With SCAN, we obtain for wolframite-type MgWO4 [P2/c] (-1% uniaxial strain along [010]) an energy relative to the unstrained cell of 0.714 meV/atom and a uniaxial stress, positive in tension of -1.918 GPa.
With MGGAC, we obtain for Zn3N2 [Fmmm] a density of states within about 0.2 eV of the Fermi level of 0.061 states/eV per atom.
With DFT (PBEsol), we obtain for rhombohedral V$_{2}$HfC$_{2}$ [R$\bar{3}$m] (uniaxially strained by +3% along [11$\bar{2}$0]) a calculated band gap of 0.00 eV.
Calculations on trigonal V$_{5}$NbC$_{3}$ [P31m] with r2SCAN+D3(BJ)+SOC yield a volume of 11.2 Å³/atom.
With HSE06 hybrid DFT, we obtain for monoclinic Zn$_{2}$Cd$_{3}$STe$_{4}$ [Cm] (under 1 GPa) a lattice constant a of 14.55 Å, a lattice constant b of 4.389 Å, a lattice constant c of 10.75 Å, a density of 5.610 g/cm³, a mean distance to the nearest neighbour of 2.599 Å and a shortest distance from Te to its first shell of neighbours of 2.641 Å.
Calculations on tetragonal AlInIr$_{2}$Ti$_{2}$Mg$_{2}$ [P$\bar{4}$m2] with HSEsol yield a calculated band gap of 1.22 eV.
With OFR2, we obtain for rhombohedral carbon disulphide [R$\bar{3}$m] a calculated smallest direct gap of 3.374 eV.
Calculations on orthorhombic MoNbTe$_{4}$ [Amm2] with HSE06 hybrid DFT yield a density of states within about 0.2 eV of the Fermi level of 0.377 states/eV per atom.
Calculations on monoclinic PtTiSn$_{2}$Se$_{8}$ [P2/m] (under 2 GPa) with HSE06 hybrid DFT yield a density of states within about 0.4 eV of the Fermi level of 0.131 states/eV per atom.
With DFT-LDA, we obtain for hexagonal MoTa$_{2}$S$_{4}$Se$_{2}$ [P$\bar{6}$m2] (+1.5% (0001) biaxial strain) a calculated band gap of 0.00 eV.
Calculations on monoclinic Y$_{2}$SrTe$_{4}$ [P2/m] with DFT-LDA yield a hole mass (harmonic mean over directions) of 0.317 m_e.
Calculations on SrCaTi2O6 [Pmn21] (on the lattice of SrCaZr2O6) with HSE06 hybrid DFT yield a calculated smallest direct gap of 4.129 eV.
With r2SCAN meta-GGA, we obtain for rhombohedral Al$_{3}$Ni$_{2}$CoRu$_{2}$ [R3m] (uniaxially strained by +3% along [1$\bar{1}$00]) a net magnetic moment of 0.37 μB/atom.
Calculations on monoclinic KHCl$_{2}$ [P2$_{1}$/m] with r2SCAN+rVV10 (remark: without LO-TO splitting) yield a highest zone-center phonon frequency of 2250 cm-1.
With BEEF-vdW, we obtain for tetragonal Al$_{5}$Ni$_{3}$PtIr [P4mm] a density of states within about 0.2 eV of the Fermi level of 0.351 states/eV per atom.
With PET-OMat-S (machine-learned potential), we obtain for cubic SnCo$_{2}$Hf [Pm$\bar{3}$m] a shear modulus (Hill average) of 65.61 GPa, a Young's modulus (Hill average) of 168.8 GPa, a highest zone-centre vibration of the computed cell of 194.6 cm⁻¹, an energy relative to the Fm-3m order of 121.5 meV/atom, a Poisson's ratio (Hill average) of 0.287 and a longitudinal speed of sound in a polycrystal of 4.457 km/s.
Calculations on V10Ru [C2/m] with HSE06 hybrid DFT yield a density of states within about 0.4 eV of the Fermi level of 0.878 states/eV per atom.
Calculations on monoclinic FeMn$_{5}$Co$_{6}$ [C2/m] with MEAM (force field) (remark: without LO-TO splitting) yield a highest zone-center phonon frequency of 293 cm-1.
With DFT (PBEsol), we obtain for KSnP [P63mc] a bulk modulus of 31 GPa.
Calculations on cubic PtNb [Pm$\bar{3}$m] with PET-OMAD-S (machine-learned potential) yield a formation energy of -0.24 eV/atom.
Calculations on rhombohedral Ag$_{3}$K$_{3}$SbAs [R3m] (under 4.5 GPa) with HSE06 hybrid DFT yield a change in volume of -13.67 %.
Calculations on triclinic Ga$_{4}$AlNP$_{4}$ [P1] (-1.6% (001) biaxial strain) with vdW-DF yield a calculated band gap of 1.72 eV.
With r2SCAN meta-GGA, we obtain for rocksalt yttrium monoselenide an elastic constant C44 of 17.30 GPa, a Poisson's ratio (Hill average) of 0.311, a longitudinal speed of sound in a polycrystal of 4.790 km/s, a transverse speed of sound in a polycrystal of 2.506 km/s and an elastic Debye temperature of 289.9 K.
With HSE06 hybrid DFT, we obtain for monoclinic CuLiK$_{4}$AsP [Cm] a volume of 28.4 Å³/atom.
With DFT-LDA, we obtain for L12 Pd$_{3}$Fe (spins antiparallel between neighbouring (111) planes) a density of states within about 0.4 eV of the Fermi level of 1.190 states/eV per atom and a largest spin moment on one atom of 3.285 μB. In experiments on Pd3Fe (Cu3Au (L1_2) type, ordered, Pm-3m), the ordered moment is 3 μB (for Fe, extrapolated to 0 K, neutron diffraction and magnetization).
With DFT-LDA, we obtain for rhombohedral IrLaH$_{6}$ [R$\bar{3}$m] a hole mass (harmonic mean over directions) of 0.425 m_e.
With r2SCAN+rVV10, we obtain for hexagonal In$_{2}$Ir$_{3}$Sr [P6/mmm] a density of states within about 0.2 eV of the Fermi level of 0.565 states/eV per atom.
Calculations on cubic CdUSr$_{2}$O$_{6}$ [Fm$\bar{3}$m] with M06-HF yield a calculated smallest direct gap of 12.01 eV.
Calculations on CSe2 [Pa-3] (at 1.5 GPa) with r2SCAN+rVV10 (remark: without LO-TO splitting) yield a highest zone-center phonon frequency of 1313 cm-1.
With r2SCAN+rVV10, we obtain for a two-dimensional (2D) nanosheet of GeSc$_{2}$Se$_{4}$ a calculated smallest direct gap of 0.872 eV.
Calculations on orthorhombic Al$_{6}$Co$_{5}$ [Immm] with PET-OMat-S (machine-learned potential) yield a bulk modulus of 156 GPa.
With MACE-MPA-0 (machine-learned potential), we obtain for trigonal RhIrSrO$_{6}$ [P$\bar{3}$1m] a volume of 14.5 Å³/atom.